First-principles data

According to PBE0-D3(BJ) on r2SCAN+rVV10 geometries, the reaction Si-O + HF → Si-F + H-O of one molecule with one Si-O bond in amorphous SiO_x (x = 1.75) in a supercell of composition Si40O70 (at one 1.62 Å bond picked as typical, with the attacked Si bonded to 4 O, and the leaving O to 2 Si at an angle of 135° to the bond) (remark: the same calculation in r2SCAN+rVV10 missed its lab check on reaction energies; the glass is a bond-switching model; the attacked bond doesn't fully break) has a reaction energy ΔE referenced to the isolated molecule and the bare glass, negative if favorable of 0.81 eV.